bcc platinum by GFN1-xTB (tight binding) → energy relative to fcc 7.41 meV per atom
Ag (Im-3m) by r2SCAN (remark: doubtful: it includes the strain energy of another functional's geometry) → energy relative to fcc 25.26 meV per atom
aluminum, input structure in space group I4/mmm by PW91 (remark: doubtful: it includes the strain energy of another functional's geometry) → energy relative to fcc -6.00 meV per atom
Ni (P6/mmm) by MEAM (force field) → energy relative to fcc 137.8 meV per atom